{"formula": "Hf1 Nb1 S4", "sg": "P-3m1", "case": "point defect Va_Hf^0, 24-atom simulation cell", "xc": "rev-vdW-DF2", "DOS within ~0.4 eV of E_F [states/eV per atom]": 0.658}
{"formula": "rock salt HfN", "sg": "Fm-3m", "case": "point defect O_N, 1-in-16 replacement", "xc": "DFT-PBE", "DOS within ~0.4 eV of E_F [states/eV per atom]": 0.301}
{"formula": "Ag1 Li1", "sg": "P4/mmm", "xc": "LAK", "DOS within ~0.4 eV of E_F [states/eV per atom]": 0.288, "Drude plasma energy ħω_p averaged over directions [eV]": 7.351, "bare in-plane plasma frequency ω_p,ab [eV]": 7.357, "c-axis Drude plasma frequency [eV]": 7.338, "(ρλ)_avg over directions [10⁻¹⁶ Ω m²]": 10.47, "ρλ figure of merit for basal-plane transport [10⁻¹⁶ Ω m²]": 10.50}
{"formula": "As2 Li2 Mg3 Se1", "sg": "P4/mmm", "case": "point defect Va_Se^0, 32-atom simulation cell", "xc": "DFT-PBE", "DOS within ~0.4 eV of E_F [states/eV per atom]": 0.214}
{"formula": "Pd1 Pt1 Se4", "sg": "P2/m", "case": "point defect I_Se (next to 1 Pd and 2 Pt), 1-in-16 replacement", "xc": "PBE+D3(BJ)", "DOS within ~0.4 eV of E_F [states/eV per atom]": 0.387}
{"formula": "FeB-type TiSi", "case": "titanium-site vanadium, doped with 6.25% vanadium", "xc": "DFT-r2SCAN", "DOS within ~0.4 eV of E_F [states/eV per atom]": 0.399}
{"formula": "Mo1 Nb1 Si6 Ti1", "sg": "P2", "case": "point defect Va_Mo^0, 36-atom simulation cell", "xc": "LAK", "DOS within ~0.4 eV of E_F [states/eV per atom]": 0.291}
{"formula": "Ge2 Sb2 Sn1 Te6", "sg": "Cm", "xc": "rVV10", "DOS within ~0.4 eV of E_F [states/eV per atom]": 0.214}
{"formula": "C2 I1 Nb3", "sg": "P-3m1", "case": "point defect W_Nb (3-fold site), doped with 16.7% tungsten", "xc": "DFT-PBEsol", "DOS within ~0.4 eV of E_F [states/eV per atom]": 0.502}
{"formula": "Co6 Mo1 Ta1", "sg": "P-6m2", "case": "point defect Ni_Co (site 2 of 2), 1-in-18 replacement", "xc": "DFT-PBE", "DOS within ~0.4 eV of E_F [states/eV per atom]": 0.899, "spin polarization near the Fermi level [%]": -5.90, "total spin magnetic moment of the cell [μB]": 4.245, "largest local magnetic moment (spin contribution) [μB]": 0.320}
{"formula": "C1 Ge1 Si2", "sg": "P-4m2", "xc": "DFT-PBE", "DOS within ~0.4 eV of E_F [states/eV per atom]": 0.147}
{"formula": "C3 Ge1 Si4", "sg": "P-43m", "case": "point defect N_C, doped with 16.7% nitrogen", "xc": "DFT-r2SCAN", "DOS within ~0.4 eV of E_F [states/eV per atom]": 0.066}
{"formula": "Hf3 N6 Ti2 Zr1", "sg": "P-1", "xc": "DFT-r2SCAN", "DOS within ~0.4 eV of E_F [states/eV per atom]": 0.367}
{"formula": "As1 Mo2 P3 Ta2", "sg": "Cm", "case": "point defect As_P^0 (site 3 of 3), 24-atom simulation cell", "xc": "DFT-PBEsol", "DOS within ~0.4 eV of E_F [states/eV per atom]": 0.364}
{"formula": "N3 Nb1 Ta1 V1", "sg": "R3", "case": "point defect Bi_Ta, 1-in-4 replacement", "xc": "DFT-r2SCAN", "DOS within ~0.4 eV of E_F [states/eV per atom]": 0.158}
{"formula": "Cd3 Ge1 S4", "sg": "R3m", "xc": "DFT-r2SCAN", "DOS within ~0.4 eV of E_F [states/eV per atom]": 0.071}